Computed values

r2SCAN on r2SCAN+rVV10 geometries gives a C atom (in a molecule with no bond to the surface; bonded to 3 H and C; one of 3 alike) of intact adsorbed tBuOH on a-SiO2 functionalized with OH at 4.1 groups/nm² (θ = 0.69 nm⁻²) (remark: one small patch, and a learned potential made the glass; the surface is metastable, as it has a lower form) a Bader charge on C in the ground state of 0.08 e, a net Bader charge of the core-ionized carbon atom, core-hole charge included of -1.08 e, a core-hole-induced increase in the adsorbate's Bader electron count (overestimates CT) of 0.05 and a max–min spread in initial-state C 1s chemical shifts among like atoms of 0.07 eV.
r2SCAN on r2SCAN+rVV10 geometries gives a surface C atom (bonded to 3 Si, and to In of the adsorbate; level with the adsorbate-free surface's top heavy atom) beside reacted InMe3 (split into CH3In (on C and Si), CH3 (on Si) and CH3 (on C)) on bare (11-20) face of 4H-SiC (θ = 0.93 nm⁻²) (remark: other products may be lower) a Bader charge on C in the ground state of -2.58 e and a net Bader charge of the core-ionized carbon atom, core-hole charge included of -2.28 e.
r2SCAN on r2SCAN+rVV10 geometries predicts that a C atom (bonded to 3 F and C; C-F 1.33 to 1.35 Å, C-C 1.53 Å) of intact adsorbed hexafluoroacetylacetone (enol) on bare Pt(111) (coverage 0.94 per nm²) has a Bader charge on C in the ground state of 1.87 e, a net Bader charge of the core-ionized carbon atom, core-hole charge included of 0.88 e and a core-hole-induced increase in the adsorbate's Bader electron count (overestimates CT) of 0.65.
r2SCAN on r2SCAN+rVV10 geometries gives a C atom (in C5H4; bonded to H and 2 C, and to Rh of the surface; one of 4 alike) of the adsorbed product of the step C5H5* → C5H4* + H* (earlier: Cp is adsorbed alone) on clean (111) surface of rhodium (θ = 1.01 nm⁻²) (remark: the product may have lower forms) a Bader charge on C in the ground state of -0.09 e, a net Bader charge of the core-ionized carbon atom, core-hole charge included of -1.13 e, a core-hole-induced increase in the adsorbate's Bader electron count (overestimates CT) of 0.89 and a max–min spread in initial-state C 1s chemical shifts among like atoms of 0.27 eV.
r2SCAN on r2SCAN+rVV10 geometries predicts that a C atom (bonded to H, 2 C and Ru; one of 4 alike) of intact adsorbed tricarbonyl(1,3-cyclohexadiene)ruthenium on 0.5 ML O(3-fold hollow)/Mo(110)-(2×1) (θ = 0.89 nm⁻²) (remark: a bond of the surface opens) has a Bader charge on C in the ground state of -0.09 e and a max–min spread in initial-state C 1s chemical shifts among like atoms of 0.10 eV.